First-principles data

BiCu2O4 (I41/a), (211) surface, ending in O over BiO / r²SCAN / workfunction: 5.3 eV